First-principles data

## Y2MgIn9 in P4/mmm
r²SCAN results
mean Bader basin volume (Y): 17.4 Å³
mean Bader basin volume (Mg): 7.8 Å³
mean Bader basin volume (In): 27.9 Å³

## Mn4Co5Zn in P4/mmm
r²SCAN results
mean Bader basin volume (Mn): 10.5 Å³
mean Bader basin volume (Co): 12.3 Å³
mean Bader basin volume (Zn): 11.4 Å³

## YScAs2 in R-3m
r²SCAN results
mean Bader basin volume (Y): 15.3 Å³
mean Bader basin volume (Sc): 11.3 Å³
mean Bader basin volume (As): 31.8 Å³

## Ca2Ni3 in Immm
r²SCAN results
mean Bader basin volume (Ca): 14.0 Å³
mean Bader basin volume (Ni): 20.2 Å³

## Hf2Mo3Cr in R-3m
r²SCAN results
mean Bader basin volume (Hf): 15.0 Å³
mean Bader basin volume (Mo): 19.8 Å³
mean Bader basin volume (Cr): 14.4 Å³

## Ti9Nb4Al11 in Cmmm
r²SCAN results
mean Bader basin volume (Ti): 12.9 Å³
mean Bader basin volume (Nb): 19.3 Å³
mean Bader basin volume (Al): 18.3 Å³

## V5Cr6Al in Immm
r²SCAN results
mean Bader basin volume (V): 11.8 Å³
mean Bader basin volume (Cr): 14.5 Å³
mean Bader basin volume (Al): 12.3 Å³

## LiBaAgAs2 in I-4m2
r²SCAN results
mean Bader basin volume (Li): 3.8 Å³
mean Bader basin volume (Ba): 26.6 Å³
mean Bader basin volume (Ag): 22.5 Å³
mean Bader basin volume (As): 30.4 Å³

## Ir3Ga5 in P-4n2
r²SCAN results
mean Bader basin volume (Ir): 19.8 Å³
mean Bader basin volume (Ga): 12.3 Å³

## Sr2Pd4InSn3 in P-4m2
r²SCAN results
mean Bader basin volume (Sr): 19.7 Å³
mean Bader basin volume (Pd): 24.4 Å³
mean Bader basin volume (In): 22.4 Å³
mean Bader basin volume (Sn): 24.4 Å³

## Sr6ScAl(BO3)6 in R-3
r²SCAN results
mean Bader basin volume (Sr): 16.1 Å³
mean Bader basin volume (Sc): 8.4 Å³
mean Bader basin volume (Al): 3.2 Å³
mean Bader basin volume (B): 1.5 Å³
mean Bader basin volume (O): 14.4 Å³

## La5FeAu2 in Pbam
r²SCAN results
mean Bader basin volume (La): 26.4 Å³
mean Bader basin volume (Fe): 26.4 Å³
mean Bader basin volume (Au): 35.2 Å³

## PdRh2Te6 in C2/m
r2SCAN+rVV10 results
mean Bader basin volume (Pd): 18.3 Å³
mean Bader basin volume (Rh): 18.1 Å³
mean Bader basin volume (Te): 27.5 Å³

## ScBr3 in R-3
r2SCAN+rVV10 results
mean Bader basin volume (Sc): 10.2 Å³
mean Bader basin volume (Br): 36.4 Å³

## Ti5CN4 in R-3m
r²SCAN results
mean Bader basin volume (Ti): 7.7 Å³
mean Bader basin volume (C): 12.1 Å³
mean Bader basin volume (N): 11.4 Å³

## GeSe in I4/m
r2SCAN+rVV10 results
mean Bader basin volume (Ge): 21.8 Å³
mean Bader basin volume (Se): 28.9 Å³

## MnPdTe2 in R3m
r2SCAN+rVV10 results
mean Bader basin volume (Mn): 13.5 Å³
mean Bader basin volume (Pd): 21.2 Å³
mean Bader basin volume (Te): 33.9 Å³

## RhPt5Sn2 in Pbam
r²SCAN results
mean Bader basin volume (Rh): 15.2 Å³
mean Bader basin volume (Pt): 17.3 Å³
mean Bader basin volume (Sn): 13.6 Å³

## BaBiSbO6 in P-31c
r²SCAN results
mean Bader basin volume (Ba): 26.4 Å³
mean Bader basin volume (Bi): 12.9 Å³
mean Bader basin volume (Sb): 9.2 Å³
mean Bader basin volume (O): 16.8 Å³

## KV5Se8 in Cm
r²SCAN results
mean Bader basin volume (K): 21.4 Å³
mean Bader basin volume (V): 10.6 Å³
mean Bader basin volume (Se): 28.1 Å³

## Ba6Ag2Al in Immm
r²SCAN results
mean Bader basin volume (Ba): 39.7 Å³
mean Bader basin volume (Ag): 43.0 Å³
mean Bader basin volume (Al): 62.4 Å³

## LiPuHfS4 in Imma
r²SCAN results
mean Bader basin volume (Li): 4.3 Å³
mean Bader basin volume (Pu): 20.3 Å³
mean Bader basin volume (Hf): 12.4 Å³
mean Bader basin volume (S): 32.5 Å³

## Er2Ni2In in P4/mbm
r²SCAN results
mean Bader basin volume (Er): 15.9 Å³
mean Bader basin volume (Ni): 18.9 Å³
mean Bader basin volume (In): 25.8 Å³

## Ga2RhC4O4Cl7 in P-1
r2SCAN+rVV10 results
mean Bader basin volume (Ga): 10.8 Å³
mean Bader basin volume (Rh): 19.1 Å³
mean Bader basin volume (C): 9.5 Å³
mean Bader basin volume (O): 19.5 Å³
mean Bader basin volume (Cl): 32.7 Å³